Simulation summary

α-GeSe (space group Pnma), point defect N_{Se} by r²SCAN+rVV10 -> shortest N–Ge bond length, q = 0 1.91 Å, off-center displacement of N (charge state 0) 0.53 Å, shortest N–Ge bond length, q = -1 1.92 Å, off-center displacement of N (charge state -1) 0.51 Å
GeAsSe (space group Pnna), point defect N_{Se} by HSE -> shortest N–Ge bond length, q = +1 1.91 Å, off-center displacement of N (charge state +1) 1.37 Å, shortest N–Ge bond length, q = 0 1.84 Å, off-center displacement of N (charge state 0) 0.68 Å, shortest N–Ge bond length, q = -1 1.80 Å, off-center displacement of N (charge state -1) 0.50 Å